- YSc8GaS10 (yttrium scandium gallium sulfide) in P-1: r²SCAN elastic shear modulus 53 GPa, elastic modulus (E) 128 GPa
- CrTi4N5 (chromium titanium nitride) in I4/mmm: r²SCAN elastic shear modulus 197 GPa, elastic modulus (E) 481 GPa
- MgZrN2 (magnesium zirconium nitride) in I4_1/amd: r²SCAN elastic shear modulus 143 GPa, elastic modulus (E) 345 GPa
- Ti2AgC (titanium silver carbide) in P-3m1: r²SCAN elastic shear modulus 74 GPa, elastic modulus (E) 186 GPa
- Pd4Sb7P in R3: r²SCAN elastic shear modulus 38 GPa, elastic modulus (E) 102 GPa
- TmV31C31H in C2/m: r²SCAN elastic shear modulus 204 GPa, elastic modulus (E) 497 GPa
- La2Mg2Zn2HfWO12 in P2/c: r²SCAN elastic shear modulus 83 GPa, elastic modulus (E) 213 GPa
- Ta2Se in P4/nmm: r2SCAN+D4 elastic shear modulus 44 GPa, elastic modulus (E) 111 GPa
- Ga2GeTe2 in P3m1: r2SCAN+rVV10 elastic shear modulus 20 GPa, elastic modulus (E) 48 GPa
- LaMoO5 (lanthanum molybdenum oxide) in P-1: r²SCAN elastic shear modulus 36 GPa, elastic modulus (E) 95 GPa
- orthorhombic CaTiO3: GGA-PBEsol elastic shear modulus 108 GPa, elastic modulus (E) 272 GPa; vs lab value: shear modulus = 104 GPa (perovskite, isotropic aggregate)
- Lu5GaTe4 (lutetium gallium telluride) in C2/m: r2SCAN+rVV10 elastic shear modulus 39 GPa, elastic modulus (E) 98 GPa
- Ba-Pt-Au compound Ba2PtAu2 in C2/m: r²SCAN elastic shear modulus 14 GPa, elastic modulus (E) 37 GPa
- RuOsAl2Si (ruthenium osmium aluminum silicide) in I4mm: r²SCAN elastic shear modulus 147 GPa, elastic modulus (E) 362 GPa
- PdReN2 (palladium rhenium nitride) in P-6m2: r²SCAN elastic shear modulus 138 GPa, elastic modulus (E) 358 GPa
- Ru3Nb5O16 (ruthenium niobium oxide) in Cmm2: r²SCAN elastic shear modulus 87 GPa, elastic modulus (E) 232 GPa
- CsSr2LaRu4Ir4Si4As4 in P4/mmm: r²SCAN elastic shear modulus 55 GPa, elastic modulus (E) 136 GPa
- Zr3Ge (zirconium germanide) in I-4: r²SCAN elastic shear modulus 58 GPa, elastic modulus (E) 148 GPa
- Sc2Te3 in R-3m: r2SCAN+D4 elastic shear modulus 18 GPa, elastic modulus (E) 45 GPa
- SrCa2N2 (strontium calcium nitride) in Ibca: r2SCAN+U elastic shear modulus 30 GPa, elastic modulus (E) 79 GPa
- LiZnAsO4 in R3: r²SCAN elastic shear modulus 27 GPa, elastic modulus (E) 73 GPa
- ZnSe (zinc selenide) in Pnnm: r2SCAN+rVV10 elastic shear modulus 28 GPa, elastic modulus (E) 73 GPa; vs lab value: ZnSe (F-43m): shear modulus = 29 GPa (polycrystal, 298 K), Young's modulus = 69 GPa
- Hf3AlC2 (hafnium aluminum carbide) in R-3m: r²SCAN elastic shear modulus 132 GPa, elastic modulus (E) 313 GPa
- RbNaDy2O4 in P63mc: r²SCAN elastic shear modulus 40 GPa, elastic modulus (E) 103 GPa
- YBi6Te5 (yttrium bismuth telluride) in P-3m1: r2SCAN+D4 elastic shear modulus 14 GPa, elastic modulus (E) 37 GPa
- Y2NiSi3 in Pmmn: r²SCAN elastic shear modulus 69 GPa, elastic modulus (E) 171 GPa
- Cd2ZnTeSe2 in P3m1: r2SCAN+rVV10 elastic shear modulus 17 GPa, elastic modulus (E) 47 GPa
- Ba2Sr3V3O13 (barium strontium vanadium oxide) in P-1: r2SCAN+U elastic shear modulus 33 GPa, elastic modulus (E) 85 GPa
- Zn2Ti3O8 in P21/c: r²SCAN elastic shear modulus 93 GPa, elastic modulus (E) 245 GPa
- Si3SbAs2 in C2/m: r2SCAN+D4 elastic shear modulus 20 GPa, elastic modulus (E) 49 GPa
- KSc35As28Te14 in P-3: r²SCAN elastic shear modulus 16 GPa, elastic modulus (E) 38 GPa
- Pt-Tl-Bi compound PtTlBi in F-43m: r2SCAN+rVV10 elastic shear modulus 15.3 GPa, elastic modulus (E) 43.5 GPa